{"formula": "ordered CdGe0.5Si0.5As2", "sg": "I-4", "xc": "PET-OMAD-S (machine-learned potential)", "shear modulus (Hill average) [GPa]": 28.66, "Young's modulus (Hill average) [GPa]": 74.40, "elastic constant C11 [GPa]": 90.04, "elastic constant C12 [GPa]": 49.89, "elastic constant C13 [GPa]": 48.29, "elastic constant C33 [GPa]": 80.66}
{"formula": "ZrV4Mo3", "sg": "P4/mmm", "xc": "PET-OMat-S (machine-learned potential)", "shear modulus (Hill average) [GPa]": 26.89, "Young's modulus (Hill average) [GPa]": 76.73, "elastic constant C11 [GPa]": 215.6, "elastic constant C12 [GPa]": 193.3, "elastic constant C13 [GPa]": 128.3, "elastic constant C33 [GPa]": 239.6}